First-principles data

formula & symmetry & case & theory & remark & result \\
\hline
vanadium tetraphosphide (VP$_4$) & C2/c & - & PET-OMat-S (machine-learned potential) & without LO-TO splitting & highest optical phonon frequency at Γ 466 1/cm \\
Ga$_4$ZnAs$_4$S & R3m & - & AM05 & - & electron band mass 0.05 m₀ \\
molybdenum monophosphide (MoP) & P-6m2 & sheared by +2.4% between the [11-20] and [0001] axes & DFT-r2SCAN & - & average nearest-neighbor distance 2.428 Å; minimum distance from Mo to its nearest neighbors 2.428 Å; longest Mo–neighbour distance in the first coordination sphere 2.479 Å \\
CoPtO$_2$ & R-3m & (10-10) biaxial strain, ε$_∥$ = +3%, ε$_⊥$ = 0 & DFT-PBEsol & doubtful: the average over energy may be far from the value at the Fermi level itself, and can even change the other way & near-Fermi-level density of states (DOS, window half-width ≈ 0.2 eV) 0.263 states/eV per atom \\
3R-CuLaO$_2$ & - & ε$_{biax}$ = -2.4% in the (0001) plane & DD-r2SCANH & - & calculated lowest direct bandgap 4.938 eV \\
AuInSb$_2$ & Cmmm & - & DFT-r2SCAN & - & near-Fermi-level density of states (DOS, window half-width ≈ 0.2 eV) 0.510 states/eV per atom; mean Fermi speed 7.170 10⁵ m/s \\
tungsten hemiboride (W$_2$B) & I4/mcm & ε$_{biax}$ = -0.75% in the (110) plane & OFR2 & - & near-Fermi-level density of states (DOS, window half-width ≈ 0.2 eV) 0.560 states/eV per atom; E(ε) − E(0) 2.830 meV per atom; half-trace of the in-plane stress tensor (compression negative) -4.870 GPa \\
CdZr$_3$ & Pm-3m & - & DFT-PBEsol & - & near-Fermi-level density of states (DOS, window half-width ≈ 0.2 eV) 0.920 states/eV per atom; mean Fermi speed 2.895 10⁵ m/s; intraband plasma frequency ω$_p$ (isotropic average) 3.576 eV; orientationally averaged ρλ figure of merit 15.50 10⁻¹⁶ Ω m² \\